Compound & Space group & Case & Method & Remark & Conduction-band effective mass [m_e] \\
\hline
Li$_2$TaVO$_6$ & R3 & ε = +3% along [0001], all other strain components zero & PBE & doubtful & 2.52 \\
W$_4$Se$_5$Te$_3$ & Cm & - & PBEsol & doubtful & 0.41 \\
InGaO$_3$ & Cm & -0.8% strain applied along the [001] axis & PBE & - & 0.19 \\
GaAl$_2$B$_3$N$_6$ & P3m1 & - & r²SCAN & doubtful & 0.59 \\